Simulation summary

Q: What does PET-MAD-S 1.6 (machine-learned potential) give for Ga3PAsSb (P3m1)?
A: The bulk modulus B is 62 GPa.

Q: What does HSE06 give for Zr2CSb (P6_3/mmc)?
A: The bulk modulus B is 149 GPa.

Task: estimate the HSE06 result for Zr2N2O (I4/mmm).
Answer: bulk modulus B 161 GPa

Q: What does PET-OMat-S (machine-learned potential) give for VCr2Co6Al3 (Immm)?
A: The bulk modulus B is 194 GPa.

When CsBr (Pm-3m) is measured, the bulk modulus is 16.7 GPa.
Q: What does LDA give for rock-salt CsBr (Fm-3m)?
A: The bulk modulus B is 17 GPa.

Q: What does r²SCAN give for A15 V3Pd (Pm-3n)?
A: The bulk modulus B is 213 GPa.

Task: estimate the PBEsol result for Ba2H2Br3Cl (Pm).
Answer: bulk modulus B 29 GPa

Task: estimate the rVV10 result for AuAlSeS (Pma2).
Answer: bulk modulus B 27 GPa

Task: estimate the PBEsol result for Hf2PdN (R3m).
Answer: bulk modulus B 192 GPa

Q: What does rVV10 give for CsTaOI3Br (P1)?
A: The bulk modulus B is 20 GPa.

Q: What does LDA give for KPtO6I (P312)?
A: The bulk modulus B is 64 GPa.

Q: What does PBEsol give for Fe6Al3VSi2 (Cmmm)?
A: The bulk modulus B is 230 GPa.

Task: estimate the PBEsol result for In2Al2Sb3As (P-4m2).
Answer: bulk modulus B 51 GPa

Task: estimate the PBEsol result for YSc2GaN4 (Pmm2).
Answer: bulk modulus B 139 GPa

Q: What does HSE12 give for TlNaTeBr4Cl2 (C2)?
A: The bulk modulus B is 11 GPa.

Q: What does PBEsol give for Cd2HgSe2Te (P3m1)?
A: The bulk modulus B is 48 GPa.

Q: What does r²SCAN give for ScAl3B8 (P6/mmm)?
A: The bulk modulus B is 200 GPa.

Q: What does MACE-MPA-0+D3(BJ) (machine-learned potential) give for MgSiPSb (I2_12_12_1)?
A: The bulk modulus B is 63 GPa.

Task: estimate the PBEsol result for MgHgSn2As4 (I-4).
Answer: bulk modulus B 53 GPa

Task: estimate the SevenNet-0 (machine-learned potential) result for CaBi2S2O2 (Cm).
Answer: bulk modulus B 14 GPa

Q: What does PBEsol give for LaYSeTe (R3m)?
A: The bulk modulus B is 71 GPa.

Q: What does PBEsol give for Sr2MgBN3 (P4/mmm)?
A: The bulk modulus B is 79 GPa.

Q: What does PET-OMat-S (machine-learned potential) give for WNb5 (C2/m)?
A: The bulk modulus B is 185 GPa.

Task: estimate the PET-OMAD-S (machine-learned potential) result for Ba2AuP (R3m).
Answer: bulk modulus B 28 GPa

Q: What does HISS give for Mg2La4TlGaN2 (I4/mmm)?
A: The bulk modulus B is 77 GPa.

Q: What does PET-MAD-S 1.6 (machine-learned potential) give for ZnHgTeSe (Cm)?
A: The bulk modulus B is 48 GPa.

Q: What does PET-MAD-S 1.6 (machine-learned potential) give for ZrCu4Al (F-43m)?
A: The bulk modulus B is 126 GPa.

Task: estimate the PBEsol result for CuSnO2 (P63/mmc).
Answer: bulk modulus B 141 GPa

Q: What does PBEsol give for AlGeP (P3m1)?
A: The bulk modulus B is 80 GPa.

Q: What does PET-OMat-S (machine-learned potential) give for Sc2MnNiAu8 (I4/mmm)?
A: The bulk modulus B is 121 GPa.

Q: What does PBEsol give for Ta2Ti4CN2 (C2)?
A: The bulk modulus B is 234 GPa.

Task: estimate the PBEsol result for LiCuAl2Se4 (I-42m).
Answer: bulk modulus B 56 GPa